Computed values

## trigonal Hf2PdZn6 (P-3m1, trigonal)
r2SCAN meta-GGA results
closest Pd–Zn contact distance: 2.49 Å
closest Hf–Zn contact distance: 2.92 Å

## tetragonal KFeIrP2 (I-4m2, tetragonal)
r2SCAN meta-GGA results
closest Fe–P contact distance: 2.30 Å
closest Ir–P contact distance: 2.30 Å
closest K–P contact distance: 3.42 Å

## monoclinic Na2Cr3Cl8 (C2/m, monoclinic)
r2SCAN+U+rVV10 results
closest Cr–Cl contact distance: 2.39 Å
closest Na–Cl contact distance: 2.76 Å

## cubic VCrMnAl (F-43m, cubic)
r2SCAN meta-GGA results
closest Cr–Al contact distance: 2.57 Å
closest Mn–Al contact distance: 2.57 Å
closest V–Cr contact distance: 2.57 Å

## Na2VF5 (C2/c)
r2SCAN+U results
closest V–F contact distance: 1.91 Å
closest Na–F contact distance: 2.20 Å

## tetragonal Ni7SnSb2 (I4/mmm, tetragonal)
r2SCAN meta-GGA results
closest Ni–Sb contact distance: 2.53 Å
d_NN(Ni–Ni): 2.59 Å
closest Ni–Sn contact distance: 2.59 Å

## monoclinic CaLuAl3O7 (P21, monoclinic)
r2SCAN meta-GGA results
closest Al–O contact distance: 1.73 Å
closest Lu–O contact distance: 2.24 Å
closest Ca–O contact distance: 2.36 Å

## tetragonal AgGa14Al (P4/mmm, tetragonal)
r2SCAN meta-GGA results
d_NN(Ga–Ga): 2.88 Å
closest Ag–Ga contact distance: 2.90 Å
closest Ga–Al contact distance: 2.90 Å

## orthorhombic VRu3 (Pmm2, orthorhombic)
r2SCAN meta-GGA results
closest V–Ru contact distance: 2.60 Å
d_NN(Ru–Ru): 2.62 Å

## trigonal CaAlAtO6 (P-31c, trigonal)
r2SCAN meta-GGA results
closest Al–O contact distance: 1.91 Å
closest At–O contact distance: 1.99 Å
closest Ca–O contact distance: 2.40 Å

## hexagonal Zr6MnIn2 (P-62m, hexagonal)
r2SCAN meta-GGA results
closest Zr–Mn contact distance: 2.70 Å
closest Zr–In contact distance: 3.10 Å

## hexagonal Ca3Si5 (P-62m, hexagonal)
r2SCAN meta-GGA results
d_NN(Si–Si): 2.35 Å
closest Ca–Si contact distance: 3.13 Å